Task: estimate the PW91 result for Ga4PAsSb2 in Cm (-0.8% equibiaxial strain in (001)).
Answer: total energy per atom referenced to zero strain 1.251 meV atom⁻¹ and mean in-plane normal stress in the tension-positive convention -0.879 GPa

Q: What does r²SCAN give for ZrTiV2N4 in P2/m (-2.4% equibiaxial strain in (001)) (remark: doubtful)?
A: The length of lattice vector a is 5.055 Å, the unit-cell parameter b is 2.966 Å, the c-axis lattice parameter is 5.343 Å, the density ρ is 6.512 g cm⁻³, the ⟨dNN⟩ is 2.083 Å and the shortest Zr nearest-neighbour distance is 2.184 Å.

Q: What does MACE-MPA-0 (machine-learned potential) give for GaAlO3 in R3m (+1% biaxial strain in the (0001) plane)?
A: The total energy per atom referenced to zero strain is 2.832 meV atom⁻¹ and the mean in-plane normal stress in the tension-positive convention is 4.454 GPa.

Task: estimate the RPBE result for Co4HfZrSi4 in Cmmm.
Answer: E_form -0.73 eV atom⁻¹

Task: estimate the PET-OMat-S (machine-learned potential) result for Fe2Ru2Ni in I4mm.
Answer: bulk modulus B0 134 GPa

Q: What does LAK give for In2PBi in R3m?
A: The volume is 33.7 Å³/atom.

Q: What does r²SCAN give for Ga3AsSb2 in I-4m2?
A: The density ρ is 5.458 g cm⁻³, the ⟨dNN⟩ is 2.572 Å, the length of lattice vector a is 4.236 Å, the c-axis lattice parameter is 17.89 Å and the mean distance between the gallium site and the 4 closest atoms is 2.591 Å.

Q: What does PBE give for Cu2InGaO4 in Pnnm (-1% equibiaxial strain in (100))?
A: The effective mass of electrons is 0.47 m₀.

Q: What does PBE give for CdZn4Te5 in I-4m2?
A: The hole eff. mass (directional harmonic avg.) is 0.193 m₀.

Task: estimate the PBEsol result for NiAs-type PtSn.
Answer: average DOS within approximately ±0.2 eV of the Fermi level 0.366 states/eV per atom, mean Fermi velocity ⟨vF⟩ 9.672 10⁵ m/s and melting temperature 1405 K
In experiments on PtSn (P63/mmc), the melting point is 1300 °C.

Task: estimate the BLYP result for K2Zn3N2Te in P6/mmm (pressurized to 1 GPa).
Answer: volume 25.9 Å³/atom

Task: estimate the PBE result for KLaSn2O6 in Pmm2.
Answer: bulk modulus B0 129 GPa